DFT results

Q: What does HSE06+D3 give for Cr5Ga (space group #12)?
A: The magnetic moment is 0.0 μB/atom.

Task: estimate the r²SCAN+rVV10 result for FeHfI3Cl3 (space group #31).
Answer: calculated smallest direct gap 1.34 eV